First-principles data

the reaction H2* → 2 H* on Mo(321) precovered with 10.8 O per nm², 1.11 nm² cell by harmonic transition-state theory on r²SCAN+rVV10//rev-vdW-DF2 (remark: the same calculation in rev-vdW-DF2 missed its lab check on clean surfaces' barriers; may be too fast, as any rise to the separated fragments isn't counted) -> log10 of the reverse rate constant in s⁻¹ at 300 °C, per site at unit coverages 2.3